DFT results

formula	theory	remark	result
amorphous silicon barium oxynitride (Si0.95Ba0.05O1.442N0.338)	r2SCAN+rVV10	a learned potential made the glass	mean Born charge (Ba) 2.61 e; mean Born charge (N) -1.98 e; mean Born charge (O) -1.70 e; mean Born charge (Si) 3.14 e
a-Sn0.69Ga0.31Ox	r2SCAN with HSE06's shift	a learned potential made the glass	refractive index at 633 nm 2.024